1. yttrium manganese selenide Y$_{2}$MnSe$_{4}$ [I4$_{1}$/amd, tetragonal]: r2SCAN lattice constant a 8.190 Å, c-axis lattice parameter 11.58 Å
2. GeBi$_{2}$S$_{4}$ [R-3m, rhombohedral], isolated sheet, 2L: rVV10 CBM depth below vacuum 5.4 eV